DFT results

We ran strained cells' levels (r2SCAN, without spin-orbit coupling) on Ag$_2$BeGeTe$_4$ (I$\bar{4}$, no. 82) (temperature: 300, bands: hse06, carriers: electrons, doping: 19) and found that its electron deformation potential is 3.6 eV. When GaSiO$_2$N (C2/m, no. 12) (temperature: 300, bands: hse06, carriers: electrons, doping: 19) is calculated with strained cells' levels (r2SCAN, without spin-orbit coupling), the electron deformation potential is 7.8 eV. We ran strained cells' levels (r2SCAN, without spin-orbit coupling) on the lithium thallium lead oxide LiTlPbO$_4$ (Imma, no. 74) and found that its electron deformation potential is 2.1 eV. We ran strained cells' levels (r2SCAN, without spin-orbit coupling) on the thallium copper zirconium sulfide TlCuZrS$_3$ (Cmcm, no. 63) (temperature: 900, bands: hse06, carriers: electrons, doping: 19) and found that its electron deformation potential is 1.6 eV. We ran strained cells' levels (r2SCAN, without spin-orbit coupling) on the silver copper oxide AgCu$_3$O$_2$ (I4$_1$32, no. 214) (temperature: 600, bands: hse06, carriers: electrons, doping: 19) and found that its electron deformation potential is 5.9 eV. When CsCuO (Cmcm) (temperature: 900, bands: hse06, carriers: electrons, doping: 19) is calculated with strained cells' levels (r2SCAN, without spin-orbit coupling), the electron deformation potential is 0.4 eV.